We ran DFT-r2SCAN on Nb2RuTe4 (C2/m) and found that its states at the Fermi level per eV per atom of its element (Ru 4d) is 0.68, its states at the Fermi level per eV per atom of its element (Nb 4d) is 0.64, its states at the Fermi level per eV per atom of its element (Te 5s) is 0.014 and its states at the Fermi level per eV per atom of its element (Te 5p) is 0.14.